1. CoNi (space group R-3m), (11-20) surface, 4.9 Å film: r2SCAN+rVV10 magnetization M 1.3 μB/atom
2. PdPtFe (space group P1, No. 1): DFT (PBE) magnetization M 1.3 μB/atom
3. CuPt2Co (space group Pmmm, No. 47): DFT (PBEsol) magnetization M 0.7 μB/atom
4. Cr2Se2Te (space group R3m, No. 160), two-dimensional crystal, 3 layers: DFT-LDA magnetization M 1.2 μB/atom
5. SnFe2Si (space group P-6m2, No. 187): WC magnetization M 0.5 μB/atom
6. Ni3Pt(100) (space group C2/m, No. 12), 8.5 Å film: DFT (PBEsol) magnetization M 0.6 μB/atom
7. CuNi(110) (space group P4/nmm, No. 129), 7.0 Å film: DFT (PBEsol) magnetization M 0.2 μB/atom
8. Cu3Co(110) (space group Fm-3m, No. 225), 6.1 Å film: DFT (PBE) magnetization M 0.4 μB/atom